Computed values

| crystal | system | method | remark | result |
|---|---|---|---|---|
| H interstitial near the interface of coherent Si0.5Ge0.5 on Si(001) | 7.4 Å deep in Si0.5Ge0.5 (interface 1), coordination 1 Ge + 1 Si in charge state +1, 1 Si in charge state -1 | HISS | one site in one model; a metastable level in HSE06; the same calculation in HSE06 missed its lab check | E_t − E_v (+1/0), Si0.5Ge0.5 0.82 eV; E_t − E_v (0/-1), Si0.5Ge0.5 0.09 eV |
| an O vacancy near the interface of SiO2 on Si0.5Ge0.5(001) strained to Si | 2.7 Å into the amorphous SiO2 from interface 1, at a site bonded to 2 Si | HISS | one site in one model; one charge is only metastable; not converged with the cell's size; the same calculation in HSE06 missed its lab check | E_t − E_v (+2/+1), Si0.5Ge0.5 -0.76 eV; E_t − E_v (+2/0), Si0.5Ge0.5 -1.98 eV |
| near-interface Si dangling bond with two Si and one Ge back-bonds in the HfO2/SiO2/Si-strained Si0.5Ge0.5(001) stack | d = 0.6 Å into Si0.5Ge0.5, measured from interface 1 (SiO2 on the upper (001) face of Si0.5Ge0.5) | TASK | one site in one model; the same calculation in HSE06 failed its lab check on Si and SiC | E_t − E_v (0/-1), Si0.5Ge0.5 0.07 eV |